Calculated properties

Formula, Space group, Case, Theory, Specific surface energy [J m⁻²]
BaAl2Sb2O7(0001) surface, No. 155, -, r²SCAN, 0.7
Sb3Te2Se2(40-1) surface, No. 12, -, r2SCAN+rVV10, 0.3
La3AuN, Pnma, (010) surface, r²SCAN, 0.9
LiPd2Ag3(131) surface, No. 65, -, r²SCAN, 1.1